| Crystal | System | Method | Remark | Result |
|---|---|---|---|---|
| amorphous HfO2 with 6.7 OH per nm² | HfCl4 adsorbed on a full inhibitor layer of acetic acid (bound by AcOH + OH* → C2H3O2* + H2O; 6.7 per nm²), less one molecule per cell,, 1.19 nm² cell | transition-state theory on HSE06-D3(BJ)//r2SCAN+rVV10 | not checked against measurements; one patch of a glass that a learned potential made; with estimated vibrations | Ea(molecular desorption, 250 °C) in the Arrhenius rate law 1.78 eV; log10(k_des/s⁻¹) for molecular desorption at 150 °C -3.0; log10(k_des/s⁻¹) for molecular desorption at 250 °C 1.1; log10(k_des/s⁻¹) for molecular desorption at 350 °C 3.8 |
| otherwise clean Si(001)-2×1, strained by +1.5% in its plane | reaction GeH3* → GeH2* + H* (decomposition of an adsorbed fragment; the group's H moves to a surface Si atom that is three or more bonds from its site, and its Ge atom bonds to a surface Si atom that is two bonds from its site) at the two atoms of one dimer (Si-GeH3 and Si-H), 2.44 nm² cell | r2SCAN+rVV10 | - | formed H-Si bond length in the final state (FS) 1.49 Å; formed Ge-Si bond length in the final state (FS) 2.47 Å |
| an isolated pair of neutral He and Au atoms | lowest electronic state found, classical scattering by the repulsive part of the potential, Au striking He at rest, by laboratory energy | scalar-relativistic r2SCAN | not checked against measurements | stopping cross section due to elastic nuclear collisions at 5021 eV 340 eV Å²; stopping cross section due to elastic nuclear collisions at 15063 eV 546 eV Å²; stopping cross section due to elastic nuclear collisions at 50210 eV 799 eV Å²; stopping cross section due to elastic nuclear collisions at 150629 eV 960 eV Å² |
| a-SiO₂ with 4.1 surface OH sites per nm² | band of the O-H stretch of OH bonded to Si (2 modes per cell) at the reacting site before the step O-H* + HfCl4 → O-HfCl3* + HCl, 1.5 nm² cell | r2SCAN+rVV10 | such values missed their lab check in r2SCAN+rVV10; one small patch, and a learned potential made the glass | harmonic freq. (intensity-weighted avg.) 3847 1/cm; fundamental frequency in the Morse oscillator model 3663 1/cm; harmonic band position after H → D exchange 2802 1/cm |